Computed values

formula, symmetry, case, functional, remark, result
ordered Ga2Se2Te0.5S0.5, C2/m, -, rev-vdW-DF2, -, density of states within about 0.2 eV of the Fermi energy 0.173 states/eV per atom
ZnMnO2F2, Cmmm, -, optB88-vdW+U, -, density of states within about 0.2 eV of the Fermi energy 0.533 states/eV per atom; DOS spin polarization near EF 99.95 %; largest single-site spin moment (m_max) 3.516 Bohr magnetons
CeAuGe, P63mc, -, mBEEF, "doubtful: the average over energy may be far from the value at the Fermi level itself, and can even change the other way", density of states within about 0.2 eV of the Fermi energy 0.683 states/eV per atom
Pd2Si3, P63/mmc, -, WC, -, density of states within about 0.2 eV of the Fermi energy 0.274 states/eV per atom
Pb3SeSTe, C2/c, -, SevenNet-0 (machine-learned potential), -, formation energy per atom -0.50 eV atom⁻¹
NiAl7, I4/mmm, -, HSE06, -, average volume per atom 15.1 Å3/atom
CsSrSb, P63/mmc, -, LDA, without LO-TO splitting, highest-frequency Γ mode without LO–TO splitting 116 1/cm
Ag3Rh3Ir6Al4, Cm, P = 8 GPa, PBEsol, -, density of states within about 0.4 eV of the Fermi energy 0.830 states/eV per atom
SnPtS4, P3m1, biaxially strained by -1% in the (0001) plane, GW (G₀W₀@PBEsol), -, theoretical minimum direct energy gap 2.145 eV
NaAlSSe, R3m, -, r²SCAN, doubtful, directionally averaged hole effective mass (harmonic mean) 0.521 m0
CaCd, Pnma, -, HSE06, -, average volume per atom 30.8 Å3/atom
ordered NaLiMg0.5Zn0.5Te2, Cm, +2.4% axial strain in the [010] direction, HSE06, -, theoretical minimum direct energy gap 1.923 eV; directionally averaged hole effective mass (harmonic mean) 0.547 m0; energy relative to the unstrained structure 2.072 meV/atom; uniaxial normal stress (compression negative) 1.006 GPa
Zr5Se4, I4/m, +1% axial strain in the [110] direction, PBEsol, -, density of states within about 0.2 eV of the Fermi energy 0.643 states/eV per atom; energy relative to the unstrained structure 0.583 meV/atom; uniaxial normal stress (compression negative) 0.851 GPa
Pb2HgSe2Cl2, C2/m, using the Pb2HgS2Cl2 cell parameters, PBEsol, -, directionally averaged hole effective mass (harmonic mean) 0.910 m0
Zr2Sn, P63/mmc, -, r²SCAN, -, bulk elastic modulus 113 GPa
HfFeHg4, F-43m, -, vdW-DF2, -, total magnetic moment per atom 0.33 μ_B/atom